Q: What does r²SCAN+rVV10 give for C4H14Br2N2O (C2/c, #15)?
A: The closest H–O contact distance is 0.97 Å, the closest H–N contact distance is 1.03 Å, the closest C–H contact distance is 1.09 Å and the closest H–Br contact distance is 2.26 Å.

Task: estimate the r²SCAN+rVV10 result for Sr4SbAt5 (C2/m, #12).
Answer: average net Bader charge per Sr atom 1.47 e, average net Bader charge per Sb atom -2.00 e and average net Bader charge per At atom -0.78 e

Task: estimate the r2SCAN result for Al5Rh (I4/mcm, #140).
Answer: shear elastic modulus 48.8 GPa, Young's modulus 128 GPa, negative ratio of transverse to axial strain 0.31, density 4.00 g/cc, K 108 GPa and universal anisotropic index 0.72

Task: estimate the r²SCAN+rVV10 shifted to the HSE06 gap result for RbPSe3 (P3_121, #152).
Answer: theoretical blueshift of the absorption onset from the bandgap 0.47 eV, photon energy at which the direct absorption coefficient reaches 10 μm⁻¹ 2.94 eV, 589 nm absorption coefficient due to k-conserving transitions 0.25 per μm and ideal solar cell efficiency for a 0.5 μm thick absorber with direct absorption only 14.2 %

Q: What does HSE06 give for Ce2AsON (P3m1, #156)?
A: The theoretical energy gap is 1.0 eV.

Task: estimate the r²SCAN+rVV10 result for PuIn2RbI6 (R3, #146).
Answer: electron effective mass for density of states calculations 18 mₑ, effective density of states at the conduction band edge at room temperature 2e+21 cm⁻³, E(next same-spin CB) − E(lowest CB) 0.01 eV, hole effective mass 0.90 mₑ, density of states effective mass of holes 0.84 mₑ and NV (300 K) 1.9e+19 cm⁻³

Task: estimate the r2SCAN result for Al2GaPt9 (P4/mmm, #123).
Answer: bulk modulus B 245 GPa

Task: estimate the r²SCAN+rVV10 result for RhSr3Sb3 (C2/m, #12).
Answer: closest Rh–Sb contact distance 2.59 Å, minimum Sb–Sb interatomic distance 2.86 Å and closest Sr–Sb contact distance 3.25 Å